Calculated properties

Rh (space group Fm3̄m), (111) cleavage through a layer of substitutional Ta on Rh sites, 4.0 Ta per nm² or 1 per 4 primitive cells of the plane, neutral cell, cut between atomic planes 2.19 Å apart, with Ta in the crystal before cleaving; r²SCAN (remark: r2SCAN probably overstates the clean faces' magnetism); Bader charge of Ta: 1.59 e; shortest Ta-Rh distance: 2.687 Å; expansion normal to the sheet: 0.09 Å
RuTi (space group Pm-3m), Ta on Ru's site; r²SCAN; Bader charge of Ta: -0.44 e; magnetic moment of Ta: 0 μB; relaxation volume: 4.6 Å³; shortest Ta-Ti distance: 2.67 Å; shortest Ta-Ru distance: 3.10 Å